Within PBEsol, SnGe<sub>2</sub>Te<sub>6</sub> (C2/c) is found to have an E<sub>f</sub> of 0.04 eV/atom.
In2Sb2S3Te3 (R-3m) was studied in optB88-vdW (remark: doubtful: it includes the strain energy of another functional's geometry), where its E<sub>f</sub> equals -0.35 eV/atom.
Pb<sub>6</sub>GeSn<sub>5</sub> (P3m1) was studied in LDA (remark: doubtful: it includes the strain energy of another functional's geometry), where its E<sub>f</sub> equals 0.23 eV/atom.
SiC3O8 (C2) was studied in r2SCAN, where its E<sub>f</sub> equals -1.42 eV/atom.
PtPd<sub>2</sub>Ga (Fmmm) was studied in HSE06, where its E<sub>f</sub> equals -0.63 eV/atom.
MgZn2CdSTe3 (Pm) was studied in PET-MAD-S 1.6+D3(BJ) (machine-learned potential), where its E<sub>f</sub> equals -0.77 eV/atom.
RbCsMgCl4 (I4mm) was studied in optB88-vdW (remark: doubtful: it includes the strain energy of another functional's geometry), where its E<sub>f</sub> equals -2.25 eV/atom.
Sn<sub>4</sub>SeS<sub>5</sub> (Pm) was studied in HSE06 (remark: doubtful: it includes the strain energy of another functional's geometry), where its E<sub>f</sub> equals -0.33 eV/atom.
Sc<sub>4</sub>Mo<sub>2</sub>AsTe (Cmmm) was studied in PET-OMat-S (machine-learned potential) (remark: doubtful: it relaxed to a cell whose proportions differ from the given one's by over 8%), where its E<sub>f</sub> equals 0.13 eV/atom.
LaGaF<sub>6</sub> (Fm-3m) was studied in r2SCAN, where its E<sub>f</sub> equals -3.64 eV/atom.
Within LAK, In<sub>2</sub>Ge<sub>2</sub>O<sub>7</sub> (Fd-3m) (remark: doubtful: it includes the strain energy of another functional's geometry) is found to have an E<sub>f</sub> of -1.95 eV/atom.
Ge<sub>7</sub>Sn<sub>3</sub> (Imm2) was studied in LDA, where its E<sub>f</sub> equals 0.05 eV/atom.